Computed values

When an In atom (bonded to 6 O; 2.78 Å from the defect) at interstitial H (charge +1; as a hydroxyl; nearest metals In at 2.6 Å, In at 2.8 Å, In at 2.8 Å, Ga at 3.3 Å and In at 3.6 Å) in amorphous In-Ga oxide (In:Ga = 2:1) is calculated with LAK on r2SCAN geometries (remark: such values missed their lab check, which had only other elements; a learned potential made the glass; the sign means little, as η is near 1), the quadrupole coupling C_Q of ¹¹⁵In is -238 MHz.
When an In atom (bonded to 6 O at 2.12 to 2.30 Å) (the lower in coupling of 2 such) in amorphous In-Zn oxide (In:Zn = 2:1) (defect-free, quenched sample 8) is calculated with HSE06 on r2SCAN geometries (remark: such values missed their lab check, which had only other elements; a learned potential made the glass), the quadrupole coupling C_Q of ¹¹⁵In is 51 MHz.